Simulation summary

Q: What does strained cells' stresses (r2SCAN+U) give for AgCuO2 (I4_1/a, tetragonal) (temperature: 600, bands: hse06, carriers: holes, doping: 19)?
A: The longitudinal elastic constant supplied to AMSET is 149 GPa.

Q: What does strained cells' stresses (r2SCAN+rVV10) give for Ag3Sn2Ge3P6 (I-43m, cubic) (temperature: 900, bands: hse06, carriers: electrons, doping: 19)?
A: The longitudinal elastic constant supplied to AMSET is 125 GPa.

Task: estimate the strained cells' stresses (r2SCAN) result for CdAs2 (Pna2_1, orthorhombic) (temperature: 900, bands: hse06, carriers: electrons, doping: 19).
Answer: longitudinal elastic constant supplied to AMSET 80 GPa

Task: estimate the strained cells' stresses (r2SCAN) result for RbGaP2 (P2_1, monoclinic) (temperature: 900, bands: hse06, carriers: holes, doping: 19).
Answer: longitudinal elastic constant supplied to AMSET 62 GPa